- Mg3Au2Zn2 in No. 65, (110)-oriented surface, 11.9 Å thin film: PBEsol surface energy 1.2 J/m²
- ZrMoN2 in No. 62, (010)-oriented surface, 7.6 Å thin film: r2SCAN+SOC work function 3.8 eV